compound	case	method	remark	quadrupole coupling C_Q of ⁷¹Ga [MHz]
InGaZnO₄ in a low-density amorphous state at 5.53 g/cm³	Ga atom (bonded to 4 O at 1.82 to 1.88 Å) (the higher in coupling of 2 such), defect-free, melt-quenched sample 1	HSE06 on r2SCAN geometries	such values missed their lab check; a learned potential made the glass	17.3